DFT results

Formula & Case & Theory & Remark & Result \\
\hline
elementary step CNH2* → CNH* + H* at the Ni/Si-terminated (111) surface of NiSi & - & harmonic transition-state theory on r2SCAN+rVV10//rev-vdW-DF2 & the same calculation in rev-vdW-DF2 missed its lab check on barriers & log10 of the forward rate constant in s⁻¹ at 200 °C 5.9; log10 of the forward rate constant in s⁻¹ at 300 °C 7.2; log10 of the forward rate constant in s⁻¹ at 400 °C 8.1; log10 kb (s⁻¹ per site, unit coverages) at 300 °C 3.1 \\
reaction cyclo[C(CH2CH3)CH2CH2CHCH]* → EtCpH* + H* on Ru(0001) & EtCpH: 1-ethylcyclopentadiene & harmonic transition-state theory on optB88-vdW//rev-vdW-DF2 & the same calculation in rev-vdW-DF2 missed its lab check on barriers & log10 of the forward rate constant in s⁻¹ at 200 °C 9.3; log10 of the forward rate constant in s⁻¹ at 300 °C 10.0; log10 of the forward rate constant in s⁻¹ at 400 °C 10.6; log10 kb (s⁻¹ per site, unit coverages) at 300 °C 6.0 \\
elementary step CH3C(CH2)NH2* → CH2C(CH2)NH2* + H* on β-Mo2N(001) (Mo/N termination) & - & harmonic transition-state theory on rev-vdW-DF2 & this method missed its lab check on barriers & log10 of the forward rate constant in s⁻¹ at 200 °C 8.8; log10 of the forward rate constant in s⁻¹ at 300 °C 9.5; log10 of the forward rate constant in s⁻¹ at 400 °C 10.0; common logarithm of the reaction probability per molecule striking the surface from the gas at 300 °C 0.0 \\
cleavage of fluorine from surface-bound RuF4, with RuF3 and F both staying adsorbed, on RuAl(100) terminated by aluminum & - & harmonic transition-state theory on rev-vdW-DF2 & this method missed its lab check on barriers; further bonds break past the saddle & log10 of the forward rate constant in s⁻¹ at 200 °C 6.9; log10 of the forward rate constant in s⁻¹ at 300 °C 8.1; log10 of the forward rate constant in s⁻¹ at 400 °C 8.9; log10 kb (s⁻¹ per site, unit coverages) at 300 °C 8.4 \\